Computed values

Formula & Symmetry & Case & Functional & Remark & Defect formation energy [eV] \\
\hline
Pt8Cu & I4/mmm, No. 139 & neutral copper-on-platinum antisite defect (CuPt) (next to 2 Cu and 10 Pt), Pt-rich limit, 27-atom supercell & GGA-PBEsol & - & 0.15 \\
TiFe2Al & P4/mmm & neutral Fe vacancy, 32-atom cell, from the pure elements & r²SCAN & doubtful: the cells may be in different spin or electronic states, so their differences needn't come from the stated change & 0.97 \\
ZnAs2 & I4_122, No. 98 & neutral hydrogen interstitial (H(i)), Zn-rich limit, 24-atom supercell & HSE06 & doubtful: it includes the strain energy of another functional's geometry & 1.52 \\
BaAu4In6 & P-6m2, No. 187 & neutral gold vacancy (VAu) (8-fold site), vs. pure elements, 33 atoms/cell & PET-OMAD-S (machine-learned potential) & - & 1.06 \\
Nb3AlC2N2 & P3m1 & neutral N-on-C antisite (site 1 of 2), 32-atom cell, from the pure elements & HSE06 & doubtful: it includes the strain energy of another functional's geometry & -1.94 \\
TaTi7Si7Ge & Pm, No. 6 & neutral silicon vacancy (VSi) (site 3 of 7), vs. pure elements, 32 atoms/cell & HSE06 & doubtful: it includes the strain energy of another functional's geometry & 1.70 \\
Ba3CaMg2 & P4/mmm, No. 123 & neutral calcium vacancy (VCa), vs. pure elements, 24 atoms/cell & HSE06 & doubtful: it includes the strain energy of another functional's geometry & 0.79 \\
Cd3Hg2Te5 & Cm, No. 8 & neutral interstitial cadmium (Cd(i)), vs. pure elements, 30 atoms/cell & HSE06 & - & 0.87 \\
TaFePt14 & P4/mmm, No. 123 & neutral iron-on-platinum antisite defect (FePt) (site 3 of 5), vs. pure elements, 32 atoms/cell & r2SCAN+rVV10 & doubtful: it includes the strain energy of another functional's geometry & -0.40 \\
Pu3Al & P4mm, No. 99 & neutral plutonium vacancy (VPu) (4-fold site), Al-rich limit, 32-atom supercell & PET-OMat-S (machine-learned potential) & - & 0.80 \\
La3Zn2Sn2 & Immm, No. 71 & neutral zinc vacancy (VZn), vs. pure elements, 35 atoms/cell & HSE06 & doubtful: it includes the strain energy of another functional's geometry & 1.29 \\
KH3Cu2Se2O10 & C2/m & neutral Cu vacancy, 36-atom cell, from the pure elements & r²SCAN & doubtful & 3.50 \\
Sr4FeSbO8 & Cmmm & neutral O vacancy (next to 1 Fe), 28-atom cell, from the pure elements & GGA-PBEsol & not the ground state & 4.32 \\
Zr2Mo2C3 & R3m & neutral Zr vacancy (6-fold site), 28-atom cell, from the pure elements & PET-MAD-S 1.6 (machine-learned potential) & - & 4.91 \\
Hf4S5Te3 & Pm & neutral Hf interstitial, 24-atom cell, from the pure elements & r2SCAN+rVV10 & doubtful: it includes the strain energy of another functional's geometry & -0.56 \\
PbCd2Te3 & Pmn2_1, No. 31 & neutral tellurium vacancy (VTe) (next to 3 Cd and 1 Pb), vs. pure elements, 24 atoms/cell & HSE06 & doubtful: it includes the strain energy of another functional's geometry & 2.50 \\